Simulation summary

formula, symmetry, theory, result
rhombohedral Bi₂S₃Sb₂, "R-3m, No. 166", r2SCAN+rVV10, Bi–S nearest-neighbor distance 2.75 Å; nearest-neighbour Sb–Sb distance 2.86 Å
orthorhombic Ag₅Mg₆Rh, "Immm, No. 71", DFT (r2SCAN), Mg–Rh nearest-neighbor distance 2.72 Å; Mg–Ag nearest-neighbor distance 2.79 Å
YNi8In3, R3m, DFT (r2SCAN), nearest-neighbour Ni–Ni distance 2.42 Å; Ni–In nearest-neighbor distance 2.82 Å; Y–Ni nearest-neighbor distance 2.88 Å
tetragonal AgGaS₄Zn₂, "I-42m, No. 121", DFT (r2SCAN), Ga–S nearest-neighbor distance 2.28 Å; Zn–S nearest-neighbor distance 2.35 Å; Ag–S nearest-neighbor distance 2.52 Å
cubic Cu₇Sn, "Fm-3m, No. 225", DFT (r2SCAN), nearest-neighbour Cu–Cu distance 2.62 Å; Cu–Sn nearest-neighbor distance 2.62 Å
monoclinic Cu₄In₇La₃, "C2/m, No. 12", DFT (r2SCAN), Cu–In nearest-neighbor distance 2.64 Å; La–Cu nearest-neighbor distance 3.21 Å
orthorhombic As₂LaPd₄, "Cmmm, No. 65", DFT (r2SCAN), Pd–As nearest-neighbor distance 2.45 Å; La–Pd nearest-neighbor distance 3.22 Å
Li4FeSbPo2O12, P1, DFT (r2SCAN), Fe–O nearest-neighbor distance 1.92 Å; Li–O nearest-neighbor distance 1.93 Å; Sb–O nearest-neighbor distance 1.95 Å; Po–O nearest-neighbor distance 1.99 Å
trigonal AlGe₂LaZn, "P3m1, No. 156", DFT (r2SCAN), Zn–Ge nearest-neighbor distance 2.53 Å; Al–Ge nearest-neighbor distance 2.54 Å; La–Ge nearest-neighbor distance 3.07 Å
Na2Rh2GeO6, C2/m, DFT (r2SCAN), Ge–O nearest-neighbor distance 1.91 Å; Rh–O nearest-neighbor distance 2.04 Å; Na–O nearest-neighbor distance 2.38 Å
K2NaPuO5, Immm, r2SCAN+U, Pu–O nearest-neighbor distance 1.93 Å; K–O nearest-neighbor distance 2.63 Å; Na–O nearest-neighbor distance 2.93 Å
K6TeCl4, Cmcm, r2SCAN+rVV10, K–Cl nearest-neighbor distance 3.04 Å; K–Te nearest-neighbor distance 3.35 Å
tetragonal CuS₄SbTl₂, "I-4, No. 82", r2SCAN+rVV10, Cu–S nearest-neighbor distance 2.28 Å; Sb–S nearest-neighbor distance 2.39 Å; Tl–S nearest-neighbor distance 3.13 Å
tetragonal NbPd₆V, "P4/mmm, No. 123", DFT (r2SCAN), Nb–Pd nearest-neighbor distance 2.75 Å; nearest-neighbour Pd–Pd distance 2.76 Å; V–Pd nearest-neighbor distance 2.78 Å
monoclinic Y₄Zn, "C2/m, No. 12", DFT (r2SCAN), Y–Zn nearest-neighbor distance 3.05 Å
hexagonal ErGaZn, "P6₃/mmc, No. 194", DFT (r2SCAN), Zn–Ga nearest-neighbor distance 2.50 Å; Er–Zn nearest-neighbor distance 3.08 Å
orthorhombic B₄MgRu, "Pbam, No. 55", DFT (r2SCAN), nearest-neighbour B–B distance 1.68 Å; Ru–B nearest-neighbor distance 2.22 Å; Mg–B nearest-neighbor distance 2.54 Å
Sc4IrAl3, Pmmm, DFT (r2SCAN), Sc–Ir nearest-neighbor distance 2.77 Å; Sc–Al nearest-neighbor distance 2.87 Å
orthorhombic Mo₄Nb₃Ta, "Pmmm, No. 47", DFT (r2SCAN), Nb–Mo nearest-neighbor distance 2.78 Å; Ta–Mo nearest-neighbor distance 2.79 Å
cubic Cr₄MgSe₈, "F-43m, No. 216", DFT (r2SCAN), Cr–Se nearest-neighbor distance 2.50 Å; Mg–Se nearest-neighbor distance 2.50 Å
K2Sn3Br8, C2/m, r2SCAN+rVV10, Sn–Br nearest-neighbor distance 2.86 Å; K–Br nearest-neighbor distance 3.24 Å
triclinic C₁₂H₁₁ClN₄O, "P-1, No. 2", r2SCAN+rVV10, H–N nearest-neighbor distance 1.01 Å; C–H nearest-neighbor distance 1.08 Å; C–O nearest-neighbor distance 1.22 Å; C–N nearest-neighbor distance 1.32 Å; nearest-neighbour C–C distance 1.39 Å; C–Cl nearest-neighbor distance 1.73 Å
triclinic CsHg₂I₈Mn, "P-1, No. 2", r2SCAN+U+rVV10, Hg–I nearest-neighbor distance 2.71 Å; Mn–I nearest-neighbor distance 2.83 Å; Cs–I nearest-neighbor distance 3.83 Å
rhombohedral Cr₂O₈SrZn, "R-3, No. 148", DFT (r2SCAN), Cr–O nearest-neighbor distance 1.64 Å; Zn–O nearest-neighbor distance 2.08 Å; Sr–O nearest-neighbor distance 2.86 Å